Computed values

With RPBE, we obtain for a single Cu adatom on Cu(100) with Ga in a quarter of its top layer (remark: not checked against measurements; the added element's arrangement is assumed) an adatom migration barrier for hopping in the most favorable direction of 0.494 eV and an activation energy for adatom exchange with a surface atom of 0.444 eV. Calculations on Ge-Ge bond cleavage by F⁻ in the germanium cluster model GeH$_{2}$(OH)-GeH$_{3}$ in water (3 extra explicit H2O, [etchant] = 1 M, associative pathway) with ωB97M-V/SMD//B3LYP-D4 (remark: this method missed its lab check; no saddle was found, so a constrained structure stands in for it) yield a first transition-state free energy referenced to the reactants at infinite separation (germanium–fluorine bond formation, 25 °C) of 99.6 kJ/mol. With r2SCAN+rVV10, we obtain for a single Mo adatom on Mo(110) under 1.5% of biaxial compression a nearest-neighbour distance to Mo at the saddle point for the most facile hop of 2.34 Å, a h$_{TS}$ of the easiest hop (zero at the clean surface's outermost atom) of 1.85 Å, a q$_{Bader}$(TS), lowest-barrier hop of -0.05 e and a magnitude of the Hirshfeld atomic spin population N↑ − N↓ of the adatom at the easiest hop's saddle point of 0.00 μ_B. With r2SCAN on HSE06 geometries, we obtain for interstitial H next to interstitial O in α-quartz SiO2 [P3221] (charge 0, spin 1/2, about C1 symmetry, nucleus: O with 1 H at 0.98 Å and 1 Si at 1.95 Å, part of the defect and with the most spin) a ¹⁷O quadrupole coupling constant of 10.2 MHz and a spin density integrated over the atom's Voronoi cell of 0.660 electrons. With r2SCAN on r2SCAN+rVV10 geometries, we obtain for a surface N atom (bonded to 3 Si; 1.7 Å below the surface's top heavy atom; N-Si 1.70 to 1.75 Å; one of 9 alike) of bare β-Si3N4(0001) (remark: the surface is metastable, as it has a lower form) a Bader charge on N in the ground state of -2.31 e and a final-state Bader charge of N, including the core-hole charge of -1.74 e. With ωB97M-V/C-PCM//B3LYP-D4, we obtain for the aqueous cleavage of the Si-O bond of Si(OSiH3)2(OH)-OH (a cluster model of SiO2) by HF2⁻ (3 further explicit waters, etchant at 1 mol/L, associative path) (remark: this method missed its lab check) a Gibbs free energy of the reactant complex relative to the separated reactants at 25 °C of 11.9 kJ/mol, a first transition-state free energy referenced to the reactants at infinite separation (silicon–fluorine bond formation, 25 °C) of 52.9 kJ/mol, a relative Gibbs energy of intermediate 1 (adduct, 25 °C, separated reactants = 0) of 30.8 kJ/mol, a Gibbs free energy of TS2 (2 H transfers) relative to the separated reactants at 25 °C of 43.0 kJ/mol, a Gibbs free energy of the second intermediate (adduct) relative to the separated reactants at 25 °C of 33.7 kJ/mol and a G$_{rel}$ of the product complex (25 °C, reference: infinitely separated reactants) of 17.7 kJ/mol. Calculations on the gas-phase reaction Bi(NMe2)3 → Bi(NMe2)2 + NMe2 with CCSD(T)//PBE0-D3(BJ) (remark: not checked against measurements) yield a bond dissociation enthalpy at 298 K of 196.6 kJ/mol. Calculations on a-In-Ga-O (In:Ga = 1:2) containing an H_i defect (mean for O sites in In2Ga2 coordination) with r2SCAN (remark: a learned potential made the glass; not checked against measurements) yield an energy offset from the mean O site, q = +1 of 0.13 eV. With RPBE on rescaled r2SCAN geometries, we obtain for the bound B–vacancy pair, with the vacancy on the Ni site, in Ni$_{3}$Si [Pm$\bar{3}$m] (B with 8 Ni and 4 Si neighbors) (remark: not checked against measurements) a vacancy trapping energy of interstitial boron neglecting zero-point energy (positive when trapping is favorable) of 1.17 eV and a trapping energy of interstitial boron at the vacancy (positive if trapping is favourable, including r2SCAN zero-point energy) of 1.26 eV. Calculations on paired Sc and Si vacancies in ScSi [Cmcm] with r2SCAN + transition-state theory with r2SCAN vibrations (remark: this method missed its lab check on diffusion in compounds; a lower path may exist; uses lower magnetic states in which it wasn't relaxed) yield a base-10 logarithm of the a-axis defect diffusivity in cm²/s at 300 °C of -18.4. With r2SCAN+rVV10, we obtain for the reaction O-H* + Ru(EtCp)2 → O-Ru(EtCp)* + EtCpH (Ru(EtCp)2 = bis(ethylcyclopentadienyl)ruthenium) on 4H-SiC(0001) with each outermost Si atom capped by a single OH (slab cell with a surface area of 0.98 nm²) (remark: on the hexagonally stacked one of this polytype's two terraces) a product-state length of the newly formed Ru–O bond of 2.11 Å. With r2SCAN ΔSCF on HSE06 geometries, we obtain for a Si atom (bonded to 3 O at 1.63 to 1.65 Å and 1 Si at 2.47 Å; 1.4 Å from the defect's centre; 2.2 Å into the amorphous SiO2 from the Si/SiO2 interface at the channel's lower face) at an O vacancy (charge 0; 0.9 Å into the amorphous SiO2 from the Si/SiO2 interface at the channel's lower face) in a stack of HfO$_{2}$/SiO$_{2}$ gate stack on Si(001) (remark: atoms' shifts narrowly missed their lab check; one small model of the interface; the frozen core made Si's shifts 12% too large in test molecules) a ΔE$_{B}$(Si 2p) relative to the same atom in the defect-free system of -0.93 eV. Calculations on a 5-layer stack of WSe2 in AbA BcB CaC AcA BaB stacking (sites lettered from the bottom, anions in capitals) with LDA (remark: not checked against measurements) yield a site-averaged electrostatic potential difference φ_2 − φ_1 (layers indexed bottom to top) of -52.2 mV, a site-averaged electrostatic potential difference φ_3 − φ_2 (layers indexed bottom to top) of -64.3 mV, a site-averaged electrostatic potential difference φ_4 − φ_3 (layers indexed bottom to top) of 0.2 mV and a site-averaged electrostatic potential difference φ_5 − φ_4 (layers indexed bottom to top) of 50.8 mV. Calculations on the reaction 1/2 S2(g) → S(surface) on initially bare Ru(0001), after adsorbing 7.9 S per nm² (0.76 nm² cell) with RPBE//r2SCAN+rVV10 (remark: r2SCAN+rVV10 missed its lab check) yield an average reaction energy from zero to this coverage of -2.41 eV and a coverage-averaged reaction energy, 5.3 nm⁻² → this coverage of -1.73 eV. Calculations on the gas-phase reaction RhCl(cod) → RhCl + cod (cod: 1,5-cyclooctadiene) with a collision-limit estimate on ωB97M-V//PBE0-D3(BJ) (remark: not checked against measurements; unsure, as CCSD(T) disagrees; spin-orbit coupling is treated only roughly) yield a log10 of the upper-bound first-order rate constant (s⁻¹) in the high-pressure limit at 200 °C of -13.6, a log10 of the upper-bound first-order rate constant (s⁻¹) in the high-pressure limit at 300 °C of -7.9 and a log10 of the upper-bound first-order rate constant (s⁻¹) in the high-pressure limit at 400 °C of -3.8. With LDA, we obtain for layer-ordered wurtzite ZnO with Mg on 25% of cation sites, all in every second (0001) cation layer (Zn$_{36}$Mg$_{12}$O$_{48}$ cell at zero stress, uniform ferroelectric switching through the h-BN-like structure) a spontaneous polarization P$_{s}$ (half the switched charge along c) of 85.4 μC/cm2. With HSE06 on r2SCAN geometries, we obtain for an O atom (bonded to 2 Ga and 1 Zn; 3.40 Å from the defect) at an O vacancy holding one H (charge +1; as H on metal; the missing O was bonded to 3 In and 1 Zn; nearest metals In at 1.8 Å, In at 2.5 Å, In at 2.8 Å, In at 2.9 Å and Zn at 3.0 Å) in low-density amorphous structure of InGaZnO$_{4}$ at 5.53 grams per cubic centimetre (remark: such values missed their lab check; a learned potential made the glass) a C_Q (e²qQ/h) of ¹⁷O of 4.95 MHz. With r2SCAN with HSE06 band edges, we obtain for Zn$_{\mathrm{i}}$ in HfZrO$_{4}$ [P$\bar{1}$] (ordered alloy) (remark: a lower state may be missing) a no-phonon line energy for hole trapping by the defect in charge state 0 of 3.84 eV, a lattice reorganization energy λ (h⁺ capture, initial q = 0) of 1.08 eV, a ⟨ħω⟩ (h⁺ capture, initial q = 0) of 63 meV, a HR factor S, lower limit (h⁺ capture, charge state 0) of 17.2, a classical barrier ΔE$_{b}$ for non-radiative hole capture in the 0 charge state of 1.76 eV and a spectral width of the emission at room temperature (h⁺ capture, initial q = 0) of 0.67 eV. Calculations on the gas-phase dissociative ionization e⁻ + W(NtBu)(NMe2) → W(NMe2)⁺ + NtBu + 2 e⁻ with r2SCAN-D4//ωB97X-D3(BJ) (remark: not checked against measurements; a ground state's spin is unsure) yield a thermodynamic threshold (T = 0 K) of 11.55 eV. Calculations on a substrate-free MoS$_{2}$ monolayer with sulfur vacancies on 1/16 of its top-face S sites and adsorbed SiH$_{3}$(NiPr$_{2}$) (adsorbed without dissociation, 0.72/nm²) with HSE06-D3//r2SCAN+rVV10 (remark: not checked against measurements) yield an adsorption energy E$_{ads}$ (negative = exothermic) of -0.79 eV. With r2SCAN-D4//ωB97X-D3(BJ), we obtain for dissociative attachment of a free electron to an isolated WO molecule to form W⁻ and O (remark: not checked against measurements; includes a large, rough spin-orbit shift; a ground state's spin is unsure) a thermodynamic threshold (T = 0 K) of 6.23 eV. With LAK on r2SCAN geometries, we obtain for an In atom (with a share of the trapped electrons; neighbours O at 2.08, 2.20 and 2.32 Å; nearest metal Zn at 2.61 Å; 1.65 Å from the defect) at an O vacancy (charge 0; the missing O was bonded to 2 In and 2 Zn; nearest metals Zn at 1.6 Å, In at 1.7 Å, In at 2.4 Å, Zn at 2.4 Å and Zn at 3.7 Å) in amorphous InGaZnO_x (In/Ga/Zn molar ratio 2/1/3) (remark: such values missed their lab check, which had only other elements; a learned potential made the glass) a ¹¹⁵In C_Q of -461 MHz and an electric field gradient asymmetry parameter of 0.27. Calculations on the elementary step Ni(PF$_{3}$)$_{3}$* → Ni(PF$_{3}$)$_{2}$* + PF$_{3}$* on NiSi(111) with mixed Ni/Si termination with rev-vdW-DF2 (remark: this method puts whole depositions too far uphill) yield a Δ$_{r}$E for separately adsorbed species of -0.60 eV. With HSE06 on r2SCAN geometries, we obtain for an O atom (bonded to 3 In; 1.88 Å from the defect) at interstitial H (charge +1; as a hydroxyl; nearest metals Ga at 2.4 Å, In at 2.5 Å, Ga at 2.5 Å, In at 2.6 Å and In at 3.3 Å) in a-InGaO (In:Ga = 3:1) (remark: such values missed their lab check; a learned potential made the glass) a C_Q (e²qQ/h) of ¹⁷O of 4.23 MHz. With TASK on r2SCAN geometries, we obtain for 1.5×10²¹ cm⁻³ As-doped Si$_{3}$Ge (P-4m2 host, Ge-site dopant fraction 12.5%) (non-SOC calculation, ordered alloy host at its undoped r2SCAN lattice constants, periodic neutral impurity array) (remark: the same calculation in HSE06 missed its lab check) a theoretical E$_{g}$(doped) − E$_{g}$(undoped), taken between host-like band edges of -0.141 eV. With r2SCAN + SOC + Boltzmann transport with a constant mean free path, we obtain for Ca$_{3}$Pd$_{2}$ [R$\bar{3}$] (crystal structure from r2SCAN) (remark: the same calculation in r2SCAN missed its lab check; a component's sign depends on the scattering that is assumed) an ordinary R$_{H}$ at 295 K (H ∥ a, low-field limit, negative if electron-like) of 1.44 ×10⁻¹⁰ m³/C, an ordinary weak-field Hall coefficient at 295 K with the field along the c axis (negative for electron-like carriers) of -3.96 ×10⁻¹⁰ m³/C and a 295 K ordinary Hall coeff. (low field, avg. over directions, − for electrons, + for holes) of -0.361 ×10⁻¹⁰ m³/C. Calculations on the bond-breaking step that turns adsorbed Hf(NH)Cl$_{4}$ into adsorbed Hf(NH)Cl$_{3}$ plus chlorine adatom on Hf/N-terminated HfN(100) with RPBE//rev-vdW-DF2 (remark: this method puts whole depositions too far uphill; the program warned about an electronic state) yield a Δ$_{r}$E for separately adsorbed species of -0.41 eV. Calculations on bixbyite-type In$_{2}$O$_{3}$(111) prefluorinated with 3.4 F/nm² in bridge sites, after uptake of 3.4 HF/nm² (A = 1.78 nm² per surface cell) with r2SCAN+rVV10 (remark: a rebuilt layer, which a real surface needn't reach) yield a n$_{bb}$,broken per simulation cell of 6. With ωB97M-V//ωB97X-D3(BJ), we obtain for the gas-phase abstraction TiCl4 + SiH3 → TiCl3 + SiH3Cl (remark: this method missed its lab check on transition metals' reaction enthalpies) a ΔH$_{r}$(T = 298 K) of -115.8 kJ/mol, a Gibbs free energy change for the reaction at 100 °C and 1 bar of -122.0 kJ/mol, a Gibbs free energy change for the reaction at 200 °C and 1 bar of -123.2 kJ/mol, a Gibbs free energy change for the reaction at 300 °C and 1 bar of -124.3 kJ/mol and a Gibbs free energy change for the reaction at 400 °C and 1 bar of -125.3 kJ/mol. With r2SCAN+rVV10, we obtain for a neutral Sn atom on Ga's site in GaN(0001)-(2×2)-Ga_ad, clean surface (lateral cell area of 1.05 nm²) (remark: the polar slab has an unscreened field) a mean length of the Sn atom's bonds to the host (in the top atomic layer (a site that bears an adatom)) of 2.35 Å, a mean length of the Sn atom's bonds to the host (in the top atomic layer (a threefold site)) of 2.22 Å, an average Sn–host bond length for Sn in the third atomic layer of 2.04 Å and a mean length of the Sn atom's bonds to the host (in the fifth atomic layer) of 2.06 Å. Calculations on an In atom (bonded to 5 O; to 6 O without the defect; 2.45 Å from the defect) at an O vacancy (charge +2; the missing O was bonded to 4 In; nearest metals In at 2.1 Å, In at 2.2 Å, In at 2.4 Å, In at 2.8 Å and In at 3.6 Å) in a-InZnO (In:Zn = 5:1) with r2SCAN (remark: such values missed their lab check, which had only other elements; a learned potential made the glass) yield a ¹¹⁵In C_Q of -216 MHz and an electric field gradient asymmetry parameter of 0.80. With ωB97M-V//ωB97X-D3(BJ), we obtain for the gas-phase dissociative electron attachment e⁻ + ReOF4 → ReOF3 + F⁻ (remark: not checked against measurements) a thermodynamic threshold (T = 0 K) of 1.29 eV.